First-principles data

Compound, System, Theory, Remark, Result
bare Ru(0001) surface, "reaction [C6H17N2Si]* + RuCp2 → C5H5* + [C6H17N2Si]Ru(C5H5)* (RuCp2 = bis(cyclopentadienyl)ruthenium) at a full inhibitor layer of bis(dimethylamino)dimethylsilane (bound by SiMe2(NMe2)2 → SiC6H17N2* + ½ H2; 1.9 per nm²), A = 1.57 nm² per cell", r2SCAN+rVV10, not checked against measurements, reaction energy (from the separated reactants to the adsorbed products) 0.72 eV
the reaction Rh(CH2CHCH2)3* + O* → Rh(CH2CHCH2)2* + CH2CHCH2O* on Rh(111) precovered with 5.7 CO per nm², 1.57 nm² cell, rev-vdW-DF2, this method puts whole depositions too far uphill, reaction energy (each species adsorbed separately) -1.44 eV
HfI2* → HfI* + I* on Si-terminated HfSi(210) (b < c < a), -, optB88-vdW//rev-vdW-DF2, this method puts whole depositions too far uphill, reaction energy (each species adsorbed separately) 0.98 eV
OH-terminated amorphous SiO2 (4.1 OH nm⁻²), "reaction O-H* + HfCpCl3 → O-HfCl3* + CpH (HfCpCl3 = trichloro(cyclopentadienyl)hafnium) at a full inhibitor layer of bis(dimethylamino)dimethylsilane (bound by SiMe2(NMe2)2 + H* → SiC4H12N* + C2H7N; 2.1 per nm²), A = 1.45 nm² per cell", ωB97M-V//r2SCAN+rVV10, not checked against measurements; one patch of a glass that a learned potential made; the separated products may be too high; the slab has a lower form, reaction energy (from the separated reactants to the separated products) 0.47 eV
the reaction CH3NHC* → CH3NC* + H* on Mo(110), -, RPBE//rev-vdW-DF2, not checked against measurements, reaction energy (each species adsorbed separately) -0.54 eV
OH-terminated amorphous Al2O3 (7.2 OH nm⁻²), "reaction PhPO3H2 → C6H6O3P* + H* (by O-H scission; PhPO3H2 = phenylphosphonic acid), A = 1.11 nm² per cell", HSE06-D3(BJ)//r2SCAN+rVV10, not checked against measurements; one patch of a glass that a learned potential made; other bonds change too; the slab has a lower form, "reaction energy (from the separated reactants to the adsorbed products, with the surface annealed) -2.58 eV"
bare TiN(100) slab, "reaction RuCp2 → C10H9Ru* + H* (by C-H scission, on the surface's metal atoms; RuCp2 = bis(cyclopentadienyl)ruthenium) at a full inhibitor layer of 3-hexyne (bound by hexyne → C6H9* + ½ H2; 2.8 per nm²), A = 1.78 nm² per cell", optB88-vdW//r2SCAN+rVV10, not checked against measurements, reaction energy (from the separated reactants to the adsorbed products) 1.56 eV
decomposition of surface-bound WHCl4 to surface-bound WCl4 and hydrogen adatom on W(110), -, optB88-vdW//rev-vdW-DF2, this method puts whole depositions too far uphill, reaction energy (each species adsorbed separately) -0.27 eV
Ge(111) with every top Ge atom bearing a single Cl, "etch step (*Ge)GeCl3 → *GeCl + GeCl2(g) (GeCl2 leaving; once the site has reacted with 2 HCl), surface area of 1.25 nm² per cell", RPBE//r2SCAN+rVV10, r2SCAN+rVV10 missed its lab check on desorption; includes the strain of a crowded layer, reaction energy (to the separated products) -1.59 eV; desorption energy of the gaseous product -0.17 eV
decomposition of surface-bound SiH2Cl to surface-bound SiH2 and chlorine adatom on Ir(111), -, optB88-vdW//rev-vdW-DF2, not checked against measurements, reaction energy (each species adsorbed separately) -0.14 eV
the reaction Ta(N(CH3)2)4* → Ta(N(CH3)2)3* + N(CH3)2* on Al-terminated Al3Ta(110), -, rev-vdW-DF2, this method puts whole depositions too far uphill, reaction energy (each species adsorbed separately) -1.02 eV
surface reaction Nb(CH3)2_ads + H_ads → Nb(CH3)_ads + CH4_ads on Si-terminated NbSi2(10-12), -, optB88-vdW//rev-vdW-DF2, this method puts whole depositions too far uphill; a bond is so stretched that an adsorbate may be little more than its pieces, reaction energy (each species adsorbed separately) -0.10 eV
"Si(100)-(2×1), with one F on each dimer atom", "etch step (*Ge)(*Si)SiF2 → the surface without it + SiF2(g) (SiF2 leaving; once the site has reacted with 1 F2; Ge in place of one of the site's Si neighbours), 1.18 nm² cell", rev-vdW-DF2//r2SCAN+rVV10, r2SCAN+rVV10 missed its lab check on desorption, reaction energy (to the separated products) 2.43 eV; desorption energy of the gaseous product 0.34 eV
"*SiCl3 → *SiCl2 + *Cl on t-WSi2(112) (tetragonal phase, Si-terminated)", -, RPBE//rev-vdW-DF2, not checked against measurements, reaction energy (each species adsorbed separately) -0.19 eV
the reaction C2H5* → CH3CH* + H* on N-terminated ε-TaN(10-11), -, rev-vdW-DF2, not checked against measurements, reaction energy (each species adsorbed separately) -0.52 eV
clean (10-10) surface of AlN, "etch step *AlCl2 + Cl2(g) → *AlCl2-Cl + Cl (on 1 Al and 1 N) (Cl2 splitting its Cl-Cl bond; once the site has reacted with 2 Cl2), surface area of 0.93 nm² per cell", HSE06-D3(BJ)//r2SCAN+rVV10, not checked against measurements; other bonds change too; the product is barely a minimum; the product isn't quite the equation's, reaction energy (from the separated reactants to the product) -3.23 eV